θ-TaN (P-6m2), +3.6% uniaxial strain along [0001], other dimensions held | PET-OMat-S (machine-learned potential) | energy relative to the unstrained cell 29.43 meV/atom | uniaxial stress, positive in tension 22.47 GPa
KFeSe2 (C2/c), -1.5% biaxial strain in the (001) plane | PET-OMat-S (machine-learned potential) (remark: not the ground state) | energy relative to the unstrained cell 1.102 meV/atom | mean in-plane stress, positive in tension -0.444 GPa
Ru5Pt3 (P-6m2), +2.4% biaxial strain in the (0001) plane | MACE-MPA-0 (machine-learned potential) | energy relative to the unstrained cell 29.27 meV/atom | mean in-plane stress, positive in tension 12.54 GPa
Li2 Se2 V1 (P-4m2, No. 115), sheared by +2.25% between the [001] and [100] axes | SevenNet-l3i5 (machine-learned potential) | energy relative to the unstrained cell 0.424 meV/atom | shear stress 0.288 GPa
2H-tin disulfide (P-3m1, No. 164), sheared by +1.8% between the [1-100] and [0001] axes | PET-OMat-S+D3(BJ) (machine-learned potential) | energy relative to the unstrained cell 0.185 meV/atom | shear stress 0.110 GPa
gamma-silver iodide, biaxially strained by -1.5% in the (001) plane | DFT-PBE | energy relative to the unstrained cell 0.904 meV/atom | mean in-plane stress, positive in tension -0.266 GPa
Al1 As2 In2 Sb1 (Imm2, No. 44), sheared by +0.75% between the [010] and [001] axes | DFT-PBE | energy relative to the unstrained cell 0.161 meV/atom | shear stress 0.256 GPa
zinc telluride, biaxially strained by -0.5% in the (001) plane | DFT-PBE | energy relative to the unstrained cell 0.325 meV/atom | mean in-plane stress, positive in tension -0.300 GPa
Hf2 La1 Na1 O6 (I-42m, No. 121), (110) biaxial strain, ε∥ = +2%, ε⊥ = 0 | DFT (r2SCAN) (remark: doubtful) | energy relative to the unstrained cell 13.40 meV/atom
Ag2 Al1 Cu1 (P3m1, No. 156), +1.6% axial strain along [11-20] at fixed cross-section | PET-MAD-S 1.6 (machine-learned potential) | energy relative to the unstrained cell 1.830 meV/atom | uniaxial stress, positive in tension 2.249 GPa
Cd2 Hg1 Se4 Zn1 (Cm, No. 8), biaxially strained by -2% in the (001) plane | Stillinger-Weber (force field) | energy relative to the unstrained cell 6.619 meV/atom | mean in-plane stress, positive in tension -2.019 GPa
beta-silver aluminate, biaxially strained by +1.2% in the (010) plane | MACE-MPA-0 (machine-learned potential) | energy relative to the unstrained cell 1.403 meV/atom | mean in-plane stress, positive in tension 1.425 GPa
Cd1 Mg2 O4 Zn1 (P3m1, No. 156), sheared by +2.25% between the [1-100] and [0001] axes | DFT-PBEsol | energy relative to the unstrained cell 0.623 meV/atom | shear stress 0.682 GPa
Ba3ZrTi2O9 (Amm2), -1% uniaxial strain along [100] | rigid-ion Morse (force field) (remark: doubtful) | energy relative to the unstrained cell 0.951 meV/atom | uniaxial stress, positive in tension -2.294 GPa
Cd3 S1 Se2 (R3, No. 146), biaxially strained by +2% in the (0001) plane | PET-OMAD-S (machine-learned potential) | energy relative to the unstrained cell 5.633 meV/atom | mean in-plane stress, positive in tension 1.655 GPa
Sn3SiGe2 (Imm2), -1% biaxial strain in the (001) plane | GFN1-xTB (tight binding) | energy relative to the unstrained cell 1.119 meV/atom | mean in-plane stress, positive in tension -0.705 GPa